Calculated properties

compound	space group	method	lowest zone-center optical phonon frequency (negative if imaginary) [cm⁻¹]
Mg3Hg3S4Te2	P3m1	MACE-MPA-0 (machine-learned potential)	17.01